Calculated properties

Hf3ZrO8 (Amm2), +1.5% biaxial strain in the (010) plane, other dimensions held / GGA-PBEsol / mean in-plane normal stress in the tension-positive convention: 5.876 GPa